Q: What does DD-RSH-CAM give for La$_{\mathrm{Zr}}$ in monoclinic ZrO$_{2}$?
A: The displacement of the La atom from the lattice site (charge +1) is 0.14 Å.